DFT results

When the (101̄0) surface of rhombohedral Mn1 Nb1 [No. 166] (4.3 Å thin film) is calculated with DFT (PBE) (remark: doubtful), the surface energy is 2.14 J/m2.

When orthorhombic Mo1 S8 V1 W2 [No. 25] is calculated with DFT-LDA, the density of states within about 0.4 eV of the Fermi level is 0.233 states/eV per atom.

When P substituting for S in CdHgSTe [R3m] (1 in 7) is calculated with DFT-LDA (remark: doubtful: it includes the strain energy of another functional's geometry), the substitution energy is 1.21 eV.

When a sheet of HgPSe3 [C2/c] (2 layers) is calculated with PBE+D3(BJ), the ionization energy is 5.68 eV.

When the (001) surface of monoclinic Na1 Sb1 [No. 14] (11.2 Å thin film) is calculated with DFT (PBEsol), the electron affinity is 2.46 eV.

We ran PET-OMat-S+D3(BJ) (machine-learned potential) on a neutral missing Se atom (site 3 of 3) in monoclinic Bi1 Sb3 Se3 Te3 [No. 8] (supercell size: 30 atoms, reference: pure elements) and found that its formation energy is 2.00 eV.

We ran LAK on a neutral O vacancy (next to 1 Ge, 1 Si and 1 Sn) in Si2SnGeO8 [Cmm2] (24-atom cell, from the pure elements) (remark: doubtful: it includes the strain energy of another functional's geometry) and found that its formation energy is 5.02 eV.

When a sheet of rhombohedral As1 Cd2 P1 Se6 [No. 146] (layer count 2) is calculated with DFT-LDA (remark: doubtful), the electron affinity is 5.29 eV.

When a B dopant on a C site (site 5 of 5) in monoclinic C5 Ge3 Si5 Sn3 [No. 6] (20% B doping) is calculated with r2SCAN meta-GGA, the lattice constant a is 6.310 Å, the lattice constant b is 3.433 Å, the lattice constant c is 12.10 Å, the mean distance from the doped site to its nearest neighbour is 1.918 Å and the change in volume per atom is 1.319 %.

When CaFe2P2 [I4/mmm] is calculated with DFT (PBE), the formation energy is -0.86 eV/atom.

We ran rev-vdW-DF2 on a Bi dopant on a Te site (site 1 of 3) in trigonal Mo2 Se1 Te3 [No. 156] (substitution level 1/12) and found that its lattice constant a is 3.470 Å, its lattice constant c is 13.80 Å, its mean distance from the doped site to its 3 nearest neighbours is 2.874 Å and its change in volume per atom is -0.203 %.

We ran DFT (PBEsol) on a neutral missing Mg atom (site 4 of 7) in orthorhombic Ga1 Mg14 Mo1 [No. 38] (supercell size: 32 atoms) and found that its mean outward shift of the defect site's first shell of neighbours is -0.019 Å and its largest shift of a host atom is 0.134 Å.

We ran PBE+D3(BJ) on a sheet of monoclinic Lu1 Nb1 Se6 [No. 6] (layer number N = 1) (remark: doubtful) and found that its cleavage energy is 0.48 J/m2.

We ran DFT (PBE) on a sheet of Ga1 Sb3 Se2 Te4 (remark: doubtful) and found that its electron affinity is 4.73 eV.

We ran DFT (PBE) on the (010) surface of monoclinic Al1 In2 N4 Sc1 [No. 8] (6.9 Å thin film) and found that its calculated smallest direct gap is 1.244 eV.

When a sheet of monoclinic Nb1 S2 Se2 W1 [No. 8] (layer count 2) is calculated with r2SCAN meta-GGA, the density of states within about 0.2 eV of the Fermi level is 0.477 states/eV per atom.